Computed values

r²SCAN+SOC gives free holes in AsTe (P-3m1) (remark: The undoped crystal's own electrons and holes change the coefficient by 10 μV/K or more up to 10¹⁹ per cm³ at 300 K, up to 10²⁰ at 600 K and up to 10²⁰ at 900 K, and the second set's often at heavier doping and lower temperature too. Those values, of which some even have their sign reversed, hang on the overlap, and on giving electrons and holes the same relaxation time. r2SCAN can close a real gap) a Seebeck coefficient at 900 K (doping 1e+18 per cm³) of -39 μV/K, a Seebeck coefficient at 900 K (doping 1e+19 per cm³) of -34 μV/K, a Seebeck coefficient at 900 K (doping 1e+20 per cm³) of 7 μV/K and a Seebeck coefficient at 900 K (doping 1e+21 per cm³) of 65 μV/K.

r²SCAN+SOC gives free holes in β-gallium monoselenide (P6_3/mmc) a Seebeck coefficient at 900 K (doping 1e+21 per cm³) of 59 μV/K.

r²SCAN+SOC predicts that free holes in tantalum triselenide (P2_1/m) (remark: The undoped crystal's own electrons and holes change the coefficient by 10 μV/K or more up to 10²⁰ per cm³ at 300 K, up to 10²¹ at 600 K and up to 10²¹ at 900 K, and the second set's often at heavier doping and lower temperature too. Those values hang on the overlap, and on giving electrons and holes the same relaxation time. r2SCAN can close a real gap. HSE06 gives these bands no gap) has a Seebeck coefficient at 900 K (doping 1e+18 per cm³) of 17 μV/K and a Seebeck coefficient at 900 K (doping 1e+19 per cm³) of 18 μV/K.

r²SCAN+SOC gives conduction-band electrons in NaNbSe2 (P6_3/mmc) (remark: The undoped crystal's own electrons and holes change the coefficient by 10 μV/K or more up to 10¹⁸ per cm³ at 600 K and up to 10¹⁹ at 900 K, and the second set's often at heavier doping and lower temperature too. Those values hang on the gap, and on giving electrons and holes the same relaxation time. r2SCAN usually makes a gap too narrow. HSE06 gives these bands a gap of 0.97 eV) a Seebeck coefficient at 900 K (doping 1e+18 per cm³) of -173 μV/K.

HSE06+SOC gives free holes in LuCOB (Cm) a Seebeck coefficient at 900 K (doping 1e+18 per cm³) of 802 μV/K, a Seebeck coefficient at 900 K (doping 1e+19 per cm³) of 603 μV/K, a Seebeck coefficient at 900 K (doping 1e+20 per cm³) of 405 μV/K and a Seebeck coefficient at 900 K (doping 1e+21 per cm³) of 206 μV/K.

r²SCAN+SOC gives conduction-band electrons in AgAuSe3Te (P2_1/m) (remark: The undoped crystal's own electrons and holes change the coefficient by 10 μV/K or more up to 10¹⁹ per cm³ at 300 K, up to 10²⁰ at 600 K and up to 10²⁰ at 900 K, and the second set's often at heavier doping and lower temperature too. Those values, of which some even have their sign reversed, hang on the overlap, and on giving electrons and holes the same relaxation time. r2SCAN can close a real gap. HSE06 gives these bands a gap of 0.28 eV) a Seebeck coefficient at 900 K (doping 1e+18 per cm³) of -2 μV/K and a Seebeck coefficient at 900 K (doping 1e+19 per cm³) of -14 μV/K.

r²SCAN+SOC gives holes in HgCdOSe (Pca21) (remark: The undoped crystal's own electrons and holes change the coefficient by 10 μV/K or more up to 10²⁰ per cm³ at 300 K, up to 10²¹ at 600 K and up to 10²¹ at 900 K, and the second set's often at heavier doping and lower temperature too. Those values, of which some even have their sign reversed, hang on the overlap, and on giving electrons and holes the same relaxation time. r2SCAN can close a real gap) a Seebeck coefficient at 900 K (doping 1e+20 per cm³) of 1 μV/K.

r²SCAN+SOC predicts that free holes in BBa3O3P (P6_3/mmc) has a Seebeck coefficient at 900 K (doping 1e+21 per cm³) of 124 μV/K.

HSE06+SOC predicts that holes in Cu2HgGeSe2S2 (Fmm2) has a Seebeck coefficient at 900 K (doping 1e+18 per cm³) of 461 μV/K, a Seebeck coefficient at 900 K (doping 1e+19 per cm³) of 523 μV/K, a Seebeck coefficient at 900 K (doping 1e+20 per cm³) of 332 μV/K and a Seebeck coefficient at 900 K (doping 1e+21 per cm³) of 160 μV/K.

r²SCAN+SOC gives conduction-band electrons in AuCoS2 (P6_3/mmc) (remark: The undoped crystal's own electrons and holes change the coefficient by 10 μV/K or more up to 10¹⁹ per cm³ at 600 K and up to 10²⁰ at 900 K, and the second set's often at heavier doping and lower temperature too. Those values hang on the gap, and on giving electrons and holes the same relaxation time. r2SCAN usually makes a gap too narrow. HSE06 gives these bands a gap of 1.17 eV) a Seebeck coefficient at 900 K (doping 1e+18 per cm³) of -182 μV/K.

HSE06+SOC predicts that conduction-band electrons in MgS5Zn4 (P3m1) has a Seebeck coefficient at 900 K (doping 1e+18 per cm³) of -435 μV/K, a Seebeck coefficient at 900 K (doping 1e+19 per cm³) of -243 μV/K and a Seebeck coefficient at 900 K (doping 1e+20 per cm³) of -94 μV/K.

HSE06+SOC gives free holes in Bi3InTe6 (R3m) a Seebeck coefficient at 900 K (doping 1e+18 per cm³) of -52 μV/K, a Seebeck coefficient at 900 K (doping 1e+19 per cm³) of -28 μV/K, a Seebeck coefficient at 900 K (doping 1e+20 per cm³) of 123 μV/K and a Seebeck coefficient at 900 K (doping 1e+21 per cm³) of 116 μV/K.

HSE06+SOC gives conduction-band electrons in B3LaMgO7 (Cmme) a Seebeck coefficient at 900 K (doping 1e+18 per cm³) of -779 μV/K, a Seebeck coefficient at 900 K (doping 1e+19 per cm³) of -581 μV/K, a Seebeck coefficient at 900 K (doping 1e+20 per cm³) of -382 μV/K and a Seebeck coefficient at 900 K (doping 1e+21 per cm³) of -186 μV/K.

r²SCAN+SOC gives electrons in AgC2N3 (P3121) a Seebeck coefficient at 900 K (doping 1e+18 per cm³) of -644 μV/K, a Seebeck coefficient at 900 K (doping 1e+19 per cm³) of -446 μV/K, a Seebeck coefficient at 900 K (doping 1e+20 per cm³) of -251 μV/K and a Seebeck coefficient at 900 K (doping 1e+21 per cm³) of -89 μV/K.

HSE06+SOC gives free holes in Ba3Bi2CaO9 (P-3m1) a Seebeck coefficient at 900 K (doping 1e+18 per cm³) of 846 μV/K, a Seebeck coefficient at 900 K (doping 1e+19 per cm³) of 668 μV/K, a Seebeck coefficient at 900 K (doping 1e+20 per cm³) of 470 μV/K and a Seebeck coefficient at 900 K (doping 1e+21 per cm³) of 273 μV/K.

HSE06+SOC gives electrons in ZnHfN2 (I41/amd) a Seebeck coefficient at 900 K (doping 1e+18 per cm³) of -566 μV/K, a Seebeck coefficient at 900 K (doping 1e+19 per cm³) of -370 μV/K, a Seebeck coefficient at 900 K (doping 1e+20 per cm³) of -188 μV/K and a Seebeck coefficient at 900 K (doping 1e+21 per cm³) of -72 μV/K.